cubic SrTiO3 (Pm-3m) with Sn on 12.5% of the Ti sites (2.1×10²¹ cm⁻³), periodic array of neutral dopants, at the undoped r2SCAN lattice, no spin-orbit coupling | DFT (r2SCAN) (remark: not checked against measurements; forms that distort the whole host were lower) | number of delocalized host-band carriers per dopant atom 0.00
amorphous Al2O3 with 7.2 OH groups/nm², C atom (bonded to 3 H and N; one of 10 alike) of intact adsorbed Ta(NMe2)5, at a coverage of 0.45/nm² | r²SCAN on r²SCAN+rVV10 geometries (remark: one small patch, and a learned potential made the glass; the surface is metastable, as it has a lower form; partly dissociated, with a bond stretched by over 18%; at best metastable, as a reacted form is lower; a bond of the surface opens) | Bader charge on C in the ground state 0.42 e | atoms-in-molecules (AIM) charge on C with the core vacancy present and its charge counted -0.72 e | number of electrons gained by the adsorbate on core-hole formation from Bader analysis, which overestimates the charge transfer 0.07 | range of initial-state C 1s core-level shifts among like atoms (max − min) 0.52 eV
zinc-blende gallium arsenide (F-43m), arsenic on the gallium site adjacent to a hydrogen interstitial, spin state with total moment 0 μB for defect charge +1 and 1 μB for defect charge 0, metastable form of the defect at charge +1 | DD-r²SCAN + one-dimensional multiphonon theory with HSE06 coupling (remark: one charge is never the lowest (negative U); from an extrapolated curve; other routes probably dominate; such values missed their lab check badly, and real capture can be far faster) | σ_n (direct multiphonon, 300 K, q = +1) 8.1e-22 cm²
WSi2 (I4/mmm), F trapped at a vacancy of W, F next to 1 Si, including the vacancy's formation, F taken from HF with release of H2, removed W referred to the pure element | DFT (r2SCAN) (remark: not checked against measurements; vacancy energies converge slowly with the cell's size in this crystal) | heat of solution without zero-point correction 4.30 eV | ZPE-corrected solution energy 4.25 eV
zinc-blende BP (F-43m), Y on B's site, charge +2, Y relaxed off the site | DFT (r2SCAN) (remark: rough, as its electronic state depends on the k-points; rough, as an atom is too loosely held to be harmonic; sensitive to a small gap between the defect's levels; its structure depends on the supercell's size) | longitudinal force constant between Y and each of the 2 nearest P atoms neighboring it or its starting site 14.1 eV/Å² | stretching constant k(Y–P) for the 3rd nearest P among atoms neighboring Y or its starting site 11.2 eV/Å² | stretching constant k(Y–P) for the 4th nearest P among atoms neighboring Y or its starting site 8.2 eV/Å²
bare (110)-oriented InP surface, recoil ejection of P from the surface, PKA: P with 3 P–In bonds to the surface, depth from topmost atom: 0.01 Å, direction: outward normal, cell: 1.47 nm², temperature: 0 K | RPBE on r²SCAN geometries (remark: not checked against measurements) | ΔE for removal of neutral P to infinity (all atoms frozen) 4.83 eV
isolated W adatom on Mo(110) with 25% Au in the top layer | r²SCAN+rVV10 (remark: this method missed its lab check on metal adatoms; the added element's arrangement is assumed; one such structure, met by chance) | adsorption energy from the free atom, once it has entered or rearranged the surface -8.579 eV
initially bare amorphous HfO2, with O replaced by 2 Cl at 7.5 per nm², recoil ejection of HfCl4 from the surface, whole HfCl4 group kicked away from the surface along its normal, ligands shared with neighbours included, 2 Hf-Cl and 1 Cl-Hf surface bonds, Hf 1.39 Å below the topmost atom, 1.19 nm² slab cell at 0 K, single trajectory, 5.693 eV recoil | r²SCAN molecular dynamics (remark: a learned potential made the glass) | force on the HfCl4 group directed back towards the surface at 251.04 fs 1.12 eV/Å | force on the HfCl4 group directed back towards the surface at 299.03 fs 0.36 eV/Å | force on the HfCl4 group directed back towards the surface at 353.03 fs 0.49 eV/Å | force on the HfCl4 group directed back towards the surface at 410.03 fs 0.31 eV/Å | force on the HfCl4 group directed back towards the surface at 470.03 fs 0.29 eV/Å | force on the HfCl4 group directed back towards the surface at 536.03 fs 0.05 eV/Å
wurtzite zinc oxide, silver-on-zinc substitution adjacent to a missing zinc atom, ground-state configuration in each charge state | hybrid DFT (HSE06) (remark: not checked against measurements) | E(1-/0) - E_VBM 0.72 eV | pressure derivative of the (0/-1) level position above the valence-band maximum -10 meV/GPa | d(E_C − E_T)/dp, 0/-1 level 27 meV/GPa
4-layer GaSe with AbbA CaaC AbbA BccB stacking, atomic planes listed from the bottom, A/B/C for anions and a/b/c for cations | DFT (LDA) (remark: not checked against measurements) | lattice constant a (taken from the isolated layer and kept fixed) 3.706 Å | Δφ (electrostatic potential in vacuum, above minus below) -30.2 mV | P_2D (out of plane, positive upward) -0.267 pC/m
H3PO4 attack on cluster-modeled low-k organosilicate (Si(OSiH3)(OH)2-CH3) in water with Si-C bond rupture, with 3 extra water molecules treated explicitly, 1 mol L⁻¹ etchant, direct pathway involving no adduct | r²SCAN-D4/SMD//B3LYP-D4 (remark: this method missed its lab check) | Gibbs energy change ΔG for forming the prereaction complex from the separated reactants at 25 °C 6.1 kJ/mol | ΔG‡ relative to separated reactants for Si-O bond formation, Si-C bond breaking and 3 H transfers, 25 °C 164.6 kJ/mol | free energy of the product complex with respect to the isolated reactants at 25 °C -83.3 kJ/mol
[Ni(C3H4N2)3(H2O)3]²⁺ dissolved in water, octahedral, triplet, ligand bound by 3 ring N, protonated at ring N ×3; ligand, in any protonation state: imidazole | B3LYP-D4/C-PCM with no outer waters | O–H distance for the bond involving the most positive hydrogen atom 0.971 Å | zero-point vibrational energy (ZPVE) 772.3 kJ/mol | coordination number of nickel 6
wurtzite aluminum nitride, hafnium-on-aluminum substitution adjacent to a zirconium-on-aluminum substitution, charge 0, spin 1, about Cs symmetry, nucleus: Zr with 5 N at 2.09 to 2.79 Å, part of the defect and with the most spin | r²SCAN on HSE06 geometries (remark: not checked against measurements; the ground state is unsure) | C_Q(⁹¹Zr) -23.4 MHz
InSb (F-43m) with Sn on 3.12% of the Sb sites (4.5×10²⁰ cm⁻³), periodic array of neutral dopants, at the undoped r2SCAN+rVV10 lattice, no spin-orbit coupling | LAK on r²SCAN geometries (remark: not checked against measurements) | root-mean-square matrix element for hole scattering by dopants, multiplied by the cell volume, at wavevector transfer 0.48 Å⁻¹ and 0.25 eV from the band edge 92 eV Å³
near-interface Ga dangling bond with three N back-bonds at SiO2 on both polar faces of Al0.25Ga0.75N, 0.6 Å into the Al0.25Ga0.75N from interface 1, the metal face, (0001), of Al0.25Ga0.75N against SiO2, total charge 0, reaction: Ga-H + H′2 → Ga-H′ + HH′ | hybrid DFT (HSE06) (remark: one path at one site in one model; more than one step, with one saddle converged; not checked against measurements) | saddle-point energy measured from the neutral passivated site and a gas-phase H2 molecule at infinite separation 0.61 eV
an As dangling bond (backed by two Ga) near the interface of Al2O3 on As-terminated GaAs(001), 0.7 Å into the GaAs from interface 1, the upper As-terminated (001) face of GaAs against Al2O3, total charge -1, reaction: As-H + H in a bond of the channel → bare As + H2 | hybrid DFT (HSE06) (remark: one path at one site in one model; the bonds that change differ from those named; the H2 is bound to the site; an end point may not be fully relaxed; the path dips below its end; not checked against measurements) | ΔE_rxn 1.06 eV
(2×2)-O_fcc/Ir(111) at θ_O = 0.25, surface Ir atom (bonded to O and 9 Ir, and to Cl of the adsorbate; 1.2 Å below the adsorbate-free surface's top heavy atom) beside reacted SOCl2 (split into ClOS (on Ir and O) and Cl (on Ir)), at a coverage of 0.98/nm² | r²SCAN on r²SCAN+rVV10 geometries (remark: other products may be lower) | Bader charge on Ir in the ground state 0.29 e | atoms-in-molecules (AIM) charge on Ir with the core vacancy present and its charge counted 0.12 e
tetragonal lead titanate, scandium-on-lead substitution | hybrid DFT (HSE06) (remark: less sure for a partly filled d or f shell; the host's gap is unsure; this method missed its lab check) | E(0/1+) - E_VBM 2.94 eV | E_CBM - E(0/1+) 0.17 eV
anatase TiO2 with 1 Al for Ti and 1 V for Ti in 16 formula units, lowest arrangement found, stress-free, space group Pm, the ideal anatase cell's axes a ≤ b, single domain at 0 K and fixed strain | r²SCAN+rVV10 with PBEsol's Born charges and ε∞ (remark: this method missed its lab check; the cell is polar, so this may be a frozen ferroelectric's response) | orientationally averaged static dielectric constant 55.6 | static dielectric constant along a 88.5 | static κ along the b axis 48.1 | static k value in the c direction 30.1
dissociation of Si(CH3)(OC(CH3)(CHC(CH3)(O)))* into SiOC(CH3)(CHC(CH3)(O))* and CH3* on the Pt(111) surface | RPBE//rev-vdW-DF2 (remark: not checked against measurements) | reaction energy for separately adsorbed reactants and products 0.72 eV
In-Ga-Zn oxide (amorphous, 1:1:2 metal atomic ratio), In atom (bonded to 5 O; 3.03 Å from the defect) at an O vacancy (charge 0; the missing O was bonded to 1 In and 2 Zn; nearest metals Zn at 1.6 Å, Zn at 1.6 Å, In at 2.1 Å, Zn at 2.8 Å and In at 3.0 Å) | HSE06 on r²SCAN geometries (remark: such values missed their lab check, which had only other elements; a learned potential made the glass) | ¹¹⁵In quadrupolar coupling constant C_Q 204 MHz
amorphous SiO2 with a surface OH density of 4.1 nm⁻², reaction O-H* + O-Ge(OH)3* → (O)2Ge(OH)2* + H2O (condensation; following O-H* + GeCl4 → O-GeCl3* + HCl and then O-GeCl3* + H2O → O-GeCl2(OH)* + HCl and then O-GeCl2(OH)* + H2O → O-GeCl(OH)2* + HCl and then O-GeCl(OH)2* + H2O → O-Ge(OH)3* + HCl; the grafted Ge is bonded to one O of the surface), simulation cell of area 1.45 nm² | HSE06-D3(BJ)//r²SCAN+rVV10 (remark: not checked against measurements; one patch of a glass that a learned potential made) | E_a 0.68 eV
the gas-phase dissociation LaCl2(OEt) → LaCl2 + OEt | r²SCAN-D4//ωB97X-D3(BJ) (remark: not checked against measurements; a structure keeps a stray imaginary mode) | bond cleavage energy at 0 K 4.72 eV
alpha-calcium fluoride, diffusion of calcium-site tin via calcium vacancies, path: the lowest for long-range travel, charge 0 | DFT (r2SCAN) (remark: not checked against measurements) | migration barrier 1.93 eV
the reactant complex of the gas-phase abstraction Cu(P(CH3)3)Cp + Cl → Cu(P(CH2)(CH3)2)Cp + HCl, doublet | PW6B95-D3(BJ)//ωB97X-D3(BJ) (remark: not checked against measurements) | ΔH_298 with respect to the isolated reactants -231.9 kJ/mol
rutile tin dioxide (P4_2/mnm), gallium-on-tin substitution adjacent to a hydrogen interstitial, charge +1, spin 1/2, about C1 symmetry, nucleus: Sn with 6 O at 2.03 to 2.22 Å, 4.9 Å from the atom with the most spin | PBEsol on HSE06 geometries | integrated spin magnetization in the atom's Voronoi volume 0.000 electrons
(2×1)-reconstructed Si0.5Ge0.5(100) surface with every dimer atom capped by a single Cl, one impact of a neutral 50 eV Ar atom, impact at θ_i = 75°, aimed 1.85 Å off Cl lying 1.9 Å above the top and 1.08 Å off Cl lying 2.0 Å above the top, slab held at 0 K, depths counted downward from the highest host atom, negative above it | r²SCAN molecular dynamics (remark: one trajectory, not a mean) | kinetic energy of the projectile at t = 0.8 fs 50.02 eV | kinetic energy of the projectile at t = 5 fs 50.04 eV | kinetic energy of the projectile at t = 9.2 fs 50.04 eV | kinetic energy of the projectile at t = 13.4 fs 50.05 eV | kinetic energy of the projectile at t = 17.6 fs 50.09 eV | kinetic energy of the projectile at t = 21.7 fs 50.14 eV
Hf0.5Zr0.5O2 in space group Pca2₁ (No. 29), epitaxial constraint: polar phase (101), biaxial strain +2%, orientation of lowest energy for this phase, 1 SQS, Hf16Zr16O64 | HSE06 on r²SCAN+rVV10 geometries (remark: not checked against measurements) | calculated band gap 5.63 eV
CH3 adsorbed on Ni-terminated δ-Ni2Si(100) (axes b < a < c) precovered with 7.6 CH3 per nm², A = 1.05 nm² | rev-vdW-DF2 (remark: the layer rearranges into a higher form than its reference, and a lower one may exist; the search may have missed a lower arrangement of the layer) | shortest C–Si bond length between adsorbate and surface 1.95 Å | shortest C–Ni bond length between adsorbate and surface 2.31 Å | max. C-H bond length (adsorbate) 1.12 Å
oxygen vacancy with incorporated hydrogen near the interface between amorphous ZrO2 and the amorphous Al2O3 beneath it, distance from interface 1 into the amorphous ZrO2: 1.8 Å | DFT (r2SCAN) (remark: one site in one model; not checked against measurements) | binding energy (positive if bound) relative to interstitial H 5.8 Å into the amorphous ZrO2, Fermi level at the CBM of amorphous ZrO2 0.32 eV
amorphous indium-gallium oxide (1:5 In:Ga), O atom (bonded to 1 In and 2 Ga; 2.64 Å from the defect) at interstitial H (charge -1; as H on metal; nearest metals In at 1.7 Å, Ga at 2.3 Å, Ga at 2.7 Å, Ga at 2.9 Å and Ga at 3.0 Å) | DFT (r2SCAN) (remark: such values missed their lab check; a learned potential made the glass; usually not the lowest form at this charge; includes a lasting rearrangement of the glass) | ¹⁷O quadrupolar coupling constant C_Q 6.05 MHz | quadrupole asymmetry parameter η 0.50
F atom transfer from adsorbed Al(C2H5)2F to the Al-terminated NiAl(100) surface, leaving Al(C2H5)2* | harmonic transition-state theory on RPBE//rev-vdW-DF2 | log10(k_1/s⁻¹), forward step, T = 200 °C 9.6 | log10(k_1/s⁻¹), forward step, T = 300 °C 10.2 | log10(k_1/s⁻¹), forward step, T = 400 °C 10.7 | log10 of the reverse rate constant in s⁻¹ at 300 °C, per site at unit coverages 7.0 | log10 γ at 300 °C, γ = reaction probability per gas-surface collision -0.1